Calculated properties

| Compound | Symmetry | Case | Theory | Remark | Result |
|---|---|---|---|---|---|
| cubic Sr2TiSnO6 | Fm-3m | - | DFT-PBEsol | - | softest optical mode frequency at q = 0 (negative if unstable) -138.1 cm^-1; one-third of the trace of the high-frequency dielectric tensor 4.930 |
| LiCr3O8 | Pnnm | -1% uniaxial strain along [001] | PET-OMat-S (machine-learned potential) | not the ground state | E_strain 0.563 meV per atom; uniaxial normal stress (compression negative) -1.440 GPa |